rev-vdW-DF2//r2SCAN+rVV10 run on initially bare GaN(10-10) after substitution of 4.1 N per nm², each by 3 F, reaction N(surface) + 3/2 F2(g) → 3 F(surface) + 1/2 N2(g), simulation cell with a 0.99 nm² cross-section parallel to the surface (remark: not checked against measurements) finished: average ΔE of reaction over the coverage range from zero to the present coverage = -10.45 eV
ωB97M-V/SMD//B3LYP-D4 run on Si–Si bond cleavage in the silicon cluster model SiH3-SiH3 by OH⁻ in aqueous solution, 2 added explicit waters, c(etchant) = 1 mol/L, along the associative path (remark: this method missed its lab check) finished: electronic energy of the exit-channel complex relative to the separated-reactant asymptote = -128.6 kJ/mol
rev-vdW-DF2 on r2SCAN+rVV10 geometries run on amorphous InGaZnO4, reaction In-O + NH3 → In-NH2 + H-O of one molecule with one In-O bond, at one 2.14 Å bond picked as typical, with the attacked In bonded to 6 O, and the leaving O to 1 Ga and 2 In at angles of 120° and 131° to the bond (remark: not checked against measurements; a learned potential made the glass; other bonds change too; the search is unsure in glasses with a metal) finished: ΔE(free molecule + empty glass → pre-reaction complex) = 1.91 eV
HSE06 run on Si dangling bond backed by two Si and one O, with the dangling-bond Si swapped for B, near the HfSiO4 interface on Si(001), 0.7 Å deep in Si, interface 1, top HfSiO4/Si(001) interface (remark: one site in one model; this method missed its lab check) finished: Fermi contact coupling of 29Si at the atom carrying the most spin, charge state +1 = -238.5 MHz
r2SCAN on r2SCAN+rVV10 geometries run on α-cristobalite SiO2(101) surface with 2.4 OSi(CH3)3 and 2.4 OH groups per nm², C atom (in a molecule with no bond to the surface; bonded to 3 H and C; one of 3 alike) of intact adsorbed tBuCOOH, areal coverage of 0.61 per square nanometer (remark: one of several forms of this termination; at best metastable, as a reacted form is lower) finished: Bader charge on C in the ground state = 0.02 e, Bader charge on core-ionised C, counting the hole's positive charge = -1.09 e, screening electrons gained by the adsorbate with the core hole (Bader count, which overstates charge transfer) = 0.07, range of initial-state C 1s core-level shifts among like atoms (max − min) = 0.24 eV
r2SCAN+rVV10 run on shorted Hf0.5Zr0.5O2-based FeCAP (Pca21 phase, (001) orientation) with Mo(001) electrodes, 8 cation layers, ordered cation arrangement, mismatch taken up by straining the bcc Mo, abrupt interfaces, no domain walls, P = 0 taken at cubic fluorite (remark: not checked against measurements; the electrode is strained by up to 5.6%) finished: out-of-plane electric field in the film (negative when opposite to the polarization) = 2.4 MV/cm
r2SCAN+rVV10 on rescaled r2SCAN geometries run on Ni2Si in Pnma, #62, Br bound to the Ni vacancy, lowest-energy Ni site, Br with 9 Ni + 1 Si neighbours, plus an Si_Ni antisite made by relocating one Si from its own site (remark: not checked against measurements; the whole cell distorts with the interstitial, so it may depend much on the cell's size; the small cell strains the interstitial, raising its energy; includes the vacancy's move to another kind of site) finished: binding energy of interstitial bromine to the vacancy excluding ZPE (positive for attraction) = 3.11 eV, vacancy trap binding energy for the bromine interstitial (attraction positive, r2SCAN ZPVE included) = 3.11 eV
RPBE ΔSCF on r2SCAN+rVV10 geometries run on clean W(110) surface, surface W atom (bonded to 10 W, and to F of the adsorbate; level with the adsorbate-free surface's top heavy atom; one of 3 alike) beside intact adsorbed hexafluorobutadiene, areal coverage of 0.88 per square nanometer (remark: its lab check passed, but had no case like this; at best metastable, as a reacted form is lower) finished: W 4f7/2 core-level binding energy relative to EF (calibrated against one experimental peak) = 31.38 eV, W 4f7/2 chemical shift referenced to the substrate's own W 4f7/2 line = -0.01 eV